DFT results

Calculations on the reaction H2O* → OH* + H* on Mo(110) precovered with 1.7 C6H6 per nm² (1.75 nm² cell) with harmonic transition-state theory on r²SCAN+rVV10//rev-vdW-DF2 (remark: the same calculation in rev-vdW-DF2 missed its lab check on clean surfaces' barriers) yield a log10 of the forward rate coefficient in s⁻¹ at 200 °C of 10.2, a log10 of the forward rate coefficient in s⁻¹ at 300 °C of 10.6, a log10 of the forward rate coefficient in s⁻¹ at 400 °C of 10.9 and a 300 °C reverse rate constant per site at unit coverages, log10(k/s⁻¹) of -2.7. With harmonic transition-state theory on RPBE//rev-vdW-DF2, we obtain for CH3CHCHC(a) → CH2CHCHC(a) + H(a) on the Ir(100) facet a log10 of the forward rate coefficient in s⁻¹ at 200 °C of 6.1, a log10 of the forward rate coefficient in s⁻¹ at 300 °C of 7.2, a log10 of the forward rate coefficient in s⁻¹ at 400 °C of 8.0 and a 300 °C reverse rate constant per site at unit coverages, log10(k/s⁻¹) of 6.1. Calculations on SiClF(ads) → SiCl(ads) + F(ads) on tetragonal MoSi2(110) (Mo/Si termination) with harmonic transition-state theory on r²SCAN+rVV10//rev-vdW-DF2 (remark: the same calculation in rev-vdW-DF2 missed its lab check on barriers) yield a log10 of the forward rate coefficient in s⁻¹ at 200 °C of 2.8, a log10 of the forward rate coefficient in s⁻¹ at 300 °C of 4.6, a log10 of the forward rate coefficient in s⁻¹ at 400 °C of 5.9 and a 300 °C reverse rate constant per site at unit coverages, log10(k/s⁻¹) of 7.4. With harmonic transition-state theory on optB88-vdW//rev-vdW-DF2, we obtain for the reaction Cu(P(CH3)3)(Cp)* → Cu(cyclo[CCHCHCHCH])(P(CH3)3)* + H* on Al-terminated θ-CuAl2(001) precovered with 6.6 CH3 per nm² (1.83 nm² cell) (remark: the same calculation in rev-vdW-DF2 missed its lab check on clean surfaces' barriers; the surface itself rearranges; the layer rearranges into a higher form than its reference, and a lower one may exist; may be too fast, as any rise to the separated fragments isn't counted) a log10 of the forward rate coefficient in s⁻¹ at 200 °C of 0.8, a log10 of the forward rate coefficient in s⁻¹ at 300 °C of 2.7 and a log10 of the forward rate coefficient in s⁻¹ at 400 °C of 4.0. With harmonic transition-state theory on RPBE//rev-vdW-DF2, we obtain for surface reaction Al(C2H5)2F* → Al(C2H5)F* + C2H5* over Al-terminated D0_23-ZrAl3(110) a log10 of the forward rate coefficient in s⁻¹ at 200 °C of 12.5, a log10 of the forward rate coefficient in s⁻¹ at 300 °C of 12.5, a log10 of the forward rate coefficient in s⁻¹ at 400 °C of 12.5, a 300 °C reverse rate constant per site at unit coverages, log10(k/s⁻¹) of 10.0 and a log10 of the reactive uptake coefficient per gas-surface collision at T = 300 °C of -0.4. With harmonic transition-state theory on RPBE//rev-vdW-DF2, we obtain for Al(CH3)2Cl* → Al(CH3)Cl* + CH3* on Rh(100) (remark: it probably has a faster way to split; the saddle is mainly another motion than the bond's breaking) a log10 of the forward rate coefficient in s⁻¹ at 200 °C of 12.9, a log10 of the forward rate coefficient in s⁻¹ at 300 °C of 12.8, a log10 of the forward rate coefficient in s⁻¹ at 400 °C of 12.8, a 300 °C reverse rate constant per site at unit coverages, log10(k/s⁻¹) of 8.6 and a log10 of the reactive uptake coefficient per gas-surface collision at T = 300 °C of 0.0. With harmonic transition-state theory on rev-vdW-DF2, we obtain for the reaction NiCp(NO)* → Ni(NO)* + (Cp)* on Al/Ni-terminated NiAl(110) precovered with 12.8 Al per nm² (slab cell with a surface area of 0.94 nm²) (remark: this method missed its lab check on clean surfaces' barriers; the surface itself rearranges; may be too fast, as any rise to the separated fragments isn't counted) a log10 of the forward rate coefficient in s⁻¹ at 200 °C of 12.6, a log10 of the forward rate coefficient in s⁻¹ at 300 °C of 12.6, a log10 of the forward rate coefficient in s⁻¹ at 400 °C of 12.6 and a log10 of the reactive uptake coefficient per gas-surface collision at T = 300 °C of 0.0. With harmonic transition-state theory on r²SCAN+rVV10//rev-vdW-DF2, we obtain for the bond-breaking step that turns adsorbed CHNC(CH3)NCH into adsorbed CHNC(CH3)NC plus hydrogen adatom on Al/Ru-terminated RuAl(110) (remark: the same calculation in rev-vdW-DF2 missed its lab check on barriers; the slab's lower magnetic state isn't used) a log10 of the forward rate coefficient in s⁻¹ at 200 °C of 10.5, a log10 of the forward rate coefficient in s⁻¹ at 300 °C of 11.0, a log10 of the forward rate coefficient in s⁻¹ at 400 °C of 11.4 and a 300 °C reverse rate constant per site at unit coverages, log10(k/s⁻¹) of 3.7. With harmonic transition-state theory on r²SCAN+rVV10//rev-vdW-DF2, we obtain for the reaction Si3H8* → SiH3SiH2* + SiH3* on Si-terminated MnP-type RhSi(011) (axes b < a < c) precovered with 4.4 CH2CHCH2 per nm² (slab cell with a surface area of 1.58 nm²) (remark: the same calculation in rev-vdW-DF2 missed its lab check on clean surfaces' barriers; no saddle, and the path may rise further) a log10 of the forward rate coefficient in s⁻¹ at 200 °C of -15.6, a log10 of the forward rate coefficient in s⁻¹ at 300 °C of -10.4, a log10 of the forward rate coefficient in s⁻¹ at 400 °C of -6.7 and a log10 of the unblocked reaction probability per gas-surface encounter at 300 °C (no blocking by the layer) of -23.1. Calculations on the bond-breaking step that turns adsorbed C2H2 into adsorbed CHC plus hydrogen adatom on Co/Si-terminated CoSi2(110) with harmonic transition-state theory on optB88-vdW//rev-vdW-DF2 (remark: the same calculation in rev-vdW-DF2 missed its lab check on barriers) yield a log10 of the forward rate coefficient in s⁻¹ at 200 °C of -5.2, a log10 of the forward rate coefficient in s⁻¹ at 300 °C of -1.9, a log10 of the forward rate coefficient in s⁻¹ at 400 °C of 0.4, a 300 °C reverse rate constant per site at unit coverages, log10(k/s⁻¹) of 5.6 and a log10 of the reactive uptake coefficient per gas-surface collision at T = 300 °C of 0.0. With harmonic transition-state theory on rev-vdW-DF2, we obtain for the reaction AlH2I* → AlH2* + I* on Al-terminated Ni2Al3(10-11) (remark: this method missed its lab check on barriers) a log10 of the forward rate coefficient in s⁻¹ at 200 °C of 10.5, a log10 of the forward rate coefficient in s⁻¹ at 300 °C of 10.9, a log10 of the forward rate coefficient in s⁻¹ at 400 °C of 11.2, a 300 °C reverse rate constant per site at unit coverages, log10(k/s⁻¹) of 9.2 and a log10 of the reactive uptake coefficient per gas-surface collision at T = 300 °C of 0.0. Calculations on the reaction NiI* → Ni* + I* on Ni/Si-terminated NiSi(010) (axes b < a < c) with harmonic transition-state theory on optB88-vdW//rev-vdW-DF2 (remark: the same calculation in rev-vdW-DF2 missed its lab check on barriers) yield a log10 of the forward rate coefficient in s⁻¹ at 200 °C of 9.5, a log10 of the forward rate coefficient in s⁻¹ at 300 °C of 10.0, a log10 of the forward rate coefficient in s⁻¹ at 400 °C of 10.4 and a 300 °C reverse rate constant per site at unit coverages, log10(k/s⁻¹) of 11.4. Calculations on Mo(N(CH3)2)4(NH3)* ⟶ Mo(N(CH3)2)4* + NH3* at the Mo/N-terminated β-phase Mo2N(001) surface with harmonic transition-state theory on r²SCAN+rVV10//rev-vdW-DF2 (remark: the same calculation in rev-vdW-DF2 missed its lab check on barriers; may include the slab's own magnetism; the barrier may be far too high, as the path may not begin at the reactant's lowest pose; no saddle, as the path falls straight to the products; further bonds break past the saddle) yield a log10 of the forward rate coefficient in s⁻¹ at 200 °C of 7.4, a log10 of the forward rate coefficient in s⁻¹ at 300 °C of 8.4 and a log10 of the forward rate coefficient in s⁻¹ at 400 °C of 9.2. With harmonic transition-state theory on RPBE//rev-vdW-DF2, we obtain for the reaction Ru(CH2CHCHCH2)(PhEt)* → Ru(cyclo[C(CH2CH2)CHCHCHCHCH])(CH2CHCHCH2)* + H* on Ru(10-15) precovered with 5.9 NH per nm² (1.69 nm² cell, PhEt: ethylbenzene) (remark: the layer rearranges into a higher form than its reference, and a lower one may exist; the barrier may be far too high, as the path may not begin at the reactant's lowest pose; the search may have missed a lower arrangement of the layer; may be too fast, as any rise to the separated fragments isn't counted; the reactant is unbound in this method, so this means little) a log10 of the forward rate coefficient in s⁻¹ at 200 °C of -3.1, a log10 of the forward rate coefficient in s⁻¹ at 300 °C of -0.5 and a log10 of the forward rate coefficient in s⁻¹ at 400 °C of 1.4. Calculations on SiHBr2(a) → SiHBr(a) + Br(a) on the W(110) facet with harmonic transition-state theory on optB88-vdW//rev-vdW-DF2 (remark: the same calculation in rev-vdW-DF2 missed its lab check on barriers) yield a log10 of the forward rate coefficient in s⁻¹ at 200 °C of 12.2, a log10 of the forward rate coefficient in s⁻¹ at 300 °C of 12.2, a log10 of the forward rate coefficient in s⁻¹ at 400 °C of 12.2 and a 300 °C reverse rate constant per site at unit coverages, log10(k/s⁻¹) of 3.1. With harmonic transition-state theory on r²SCAN+rVV10//rev-vdW-DF2, we obtain for the reaction Sc(acac)2* → Sc(CH3C(O)CHC(CH2)O)(acac)* + H* on Sc/Si-terminated ScSi(010) (axes c < a < b) (acac: acetylacetonate) (remark: the same calculation in rev-vdW-DF2 missed its lab check on barriers) a log10 of the forward rate coefficient in s⁻¹ at 200 °C of 5.1, a log10 of the forward rate coefficient in s⁻¹ at 300 °C of 6.5, a log10 of the forward rate coefficient in s⁻¹ at 400 °C of 7.5 and a 300 °C reverse rate constant per site at unit coverages, log10(k/s⁻¹) of 1.5. With harmonic transition-state theory on optB88-vdW//rev-vdW-DF2, we obtain for the reaction SiH3N(CH3)2* → N(CH3)2* + SiH3* on Ru/Si-terminated CsCl-type RuSi(110) precovered with 12.3 F per nm² (slab cell with a surface area of 0.97 nm²) (remark: the same calculation in rev-vdW-DF2 missed its lab check on clean surfaces' barriers; the surface itself rearranges; the layer rearranges into a lower form than its reference; an adsorbed state may be short-lived; it may split as it lands; the layer has a lower arrangement that the search missed; counts from the reactant's rearranged layer; the top may be too high, as its layer is in a higher form than the reactant's; may include a further rebuilding of the surface; only an estimate, as no saddle converged; may be too fast, as any rise to the separated fragments isn't counted) a log10 of the forward rate coefficient in s⁻¹ at 200 °C of -54.0, a log10 of the forward rate coefficient in s⁻¹ at 300 °C of -42.5 and a log10 of the forward rate coefficient in s⁻¹ at 400 °C of -34.4. With harmonic transition-state theory on r²SCAN+rVV10//rev-vdW-DF2, we obtain for SiBrI* scission to SiI* + Br* on Si-terminated ZrSi2 (021) (axis convention c < a < b) (remark: the same calculation in rev-vdW-DF2 missed its lab check on barriers) a log10 of the forward rate coefficient in s⁻¹ at 200 °C of 9.5, a log10 of the forward rate coefficient in s⁻¹ at 300 °C of 10.0, a log10 of the forward rate coefficient in s⁻¹ at 400 °C of 10.3 and a 300 °C reverse rate constant per site at unit coverages, log10(k/s⁻¹) of 1.2. With harmonic transition-state theory on RPBE//rev-vdW-DF2, we obtain for the reaction Hf(cyclo[CCHCHCHCH])(Cp)* → Hf(Cp)* + cyclo[CCHCHCHCH]* on Hf/N-terminated HfN(100) (remark: DFT didn't follow the whole path) a log10 of the forward rate coefficient in s⁻¹ at 200 °C of -3.3, a log10 of the forward rate coefficient in s⁻¹ at 300 °C of -0.5, a log10 of the forward rate coefficient in s⁻¹ at 400 °C of 1.4 and a 300 °C reverse rate constant per site at unit coverages, log10(k/s⁻¹) of 6.4. With harmonic transition-state theory on optB88-vdW//rev-vdW-DF2, we obtain for the reaction HfCp2Cl2* → HfCpCl2* + (Cp)* on Si-terminated HfSi(210) (axes b < c < a) (remark: the same calculation in rev-vdW-DF2 missed its lab check on barriers; DFT didn't follow the whole path) a log10 of the forward rate coefficient in s⁻¹ at 200 °C of 4.4, a log10 of the forward rate coefficient in s⁻¹ at 300 °C of 5.9, a log10 of the forward rate coefficient in s⁻¹ at 400 °C of 7.0, a 300 °C reverse rate constant per site at unit coverages, log10(k/s⁻¹) of -1.2 and a log10 of the reactive uptake coefficient per gas-surface collision at T = 300 °C of 0.0. Calculations on the reaction CH3* → CH2* + H* on Si-terminated TaSi2(10-12) precovered with 7.9 CH3 per nm² (1.53 nm² cell) with harmonic transition-state theory on rev-vdW-DF2 (remark: this method missed its lab check on clean surfaces' barriers; the surface itself rearranges; the layer rearranges into a higher form than its reference, and a lower one may exist; the layer has a lower arrangement that the search missed) yield a log10 of the forward rate coefficient in s⁻¹ at 200 °C of 7.6, a log10 of the forward rate coefficient in s⁻¹ at 300 °C of 8.5 and a log10 of the forward rate coefficient in s⁻¹ at 400 °C of 9.1. Calculations on AlI3* → AlI2* + I* on an IrAl(110) slab (Al/Ir-terminated) with a preadsorbed I coverage of 4.9 nm⁻² (slab cell with a surface area of 1.02 nm²) with harmonic transition-state theory on RPBE//rev-vdW-DF2 (remark: may be too fast, as any rise to the separated fragments isn't counted; the reactant is unbound in this method, so this means little) yield a log10 of the forward rate coefficient in s⁻¹ at 200 °C of 6.8, a log10 of the forward rate coefficient in s⁻¹ at 300 °C of 7.8 and a log10 of the forward rate coefficient in s⁻¹ at 400 °C of 8.5. With harmonic transition-state theory on RPBE//rev-vdW-DF2, we obtain for the elementary step Pt(acac)* + O* → Pt(CH3C(O)CHC(CH2)O)* + OH* on the Pt(111) surface (acac: acetylacetonate) (remark: the barrier may be too low, as DFT didn't follow the whole path) a log10 of the site-normalized forward rate constant in s⁻¹ at unit coverages, 200 °C of -5.9, a log10 of the site-normalized forward rate constant in s⁻¹ at unit coverages, 300 °C of -3.0, a log10 of the site-normalized forward rate constant in s⁻¹ at unit coverages, 400 °C of -0.9 and a 300 °C reverse rate constant per site at unit coverages, log10(k/s⁻¹) of 4.3. With harmonic transition-state theory on r²SCAN+rVV10//rev-vdW-DF2, we obtain for the reaction acac* → CH3C(CH)O* + CH3CO* on Al/Cu-terminated η2-CuAl(001) (axes b < c < a) (acac: acetylacetonate) (remark: the same calculation in rev-vdW-DF2 missed its lab check on barriers) a log10 of the forward rate coefficient in s⁻¹ at 200 °C of 5.0, a log10 of the forward rate coefficient in s⁻¹ at 300 °C of 6.1, a log10 of the forward rate coefficient in s⁻¹ at 400 °C of 6.9 and a 300 °C reverse rate constant per site at unit coverages, log10(k/s⁻¹) of 7.1. With harmonic transition-state theory on rev-vdW-DF2, we obtain for the decomposition of adsorbed WOF to adsorbed WF and adsorbed O on silicon-terminated tetragonal WSi2(112) with 9.6 preadsorbed oxygen atoms per square nanometer (slab cell with a surface area of 1.24 nm²) (remark: this method missed its lab check on clean surfaces' barriers; the surface itself rearranges; the layer rearranges into a higher form than its reference, and a lower one may exist; the layer has a lower arrangement that the search missed; the barrier may be too high, as the path starts above the reactants' lowest state; the saddle has no imaginary mode on a rigid slab; the search may have missed a lower arrangement of the layer; may include a further rebuilding of the surface; the barrier may be too low, as DFT didn't follow the whole path) a log10 of the forward rate coefficient in s⁻¹ at 200 °C of -8.6, a log10 of the forward rate coefficient in s⁻¹ at 300 °C of -4.9 and a log10 of the forward rate coefficient in s⁻¹ at 400 °C of -2.2.